Simulation summary

r2SCAN+rVV10 run on GeI2Cl2(001) [No. 15] finished: ionization potential (IP) = 6.96 eV
r2SCAN run on Ti3PbO7(100) [No. 11] finished: ionization potential (IP) = 5.74 eV
r2SCAN+rVV10 run on BaNaBS3(001) [No. 12] finished: ionization potential (IP) = 4.09 eV
r2SCAN+rVV10 run on Zn5Se4S [R3m], (11-20) surface finished: ionization potential (IP) = 6.01 eV
r2SCAN+rVV10 run on sinoite (Si2ON2), (110) surface plane finished: ionization potential (IP) = 6.93 eV
r2SCAN run on half-Heusler MgLiP(110) [No. 216] finished: ionization potential (IP) = 4.82 eV
r2SCAN+rVV10 run on rucklidgeite (Bi2PbTe4), (0001) surface plane finished: ionization potential (IP) = 5.66 eV
r2SCAN run on half-Heusler ZnLiAs(110) finished: ionization potential (IP) = 4.13 eV
r2SCAN+rVV10 run on Zn2HgTe2S(110) [No. 36] finished: ionization potential (IP) = 5.53 eV
r2SCAN run on Cd3Cu2P10(11-20) [No. 160] finished: ionization potential (IP) = 5.30 eV
r2SCAN run on β-Si3N4(11-20) [No. 176] finished: ionization potential (IP) = 5.22 eV
r2SCAN run on ZnLiPS4(100) [No. 82] finished: ionization potential (IP) = 6.54 eV
r2SCAN+rVV10 run on defect chalcopyrite Ga2CdS4(100) finished: ionization potential (IP) = 6.58 eV
r2SCAN run on RuMgLaSrO6(010) [No. 7] finished: ionization potential (IP) = 5.09 eV
r2SCAN run on InNaSe2(10-14) [No. 166] finished: ionization potential (IP) = 5.42 eV
r2SCAN+rVV10 run on InZnSbTe(11-20) [No. 160] finished: ionization potential (IP) = 5.02 eV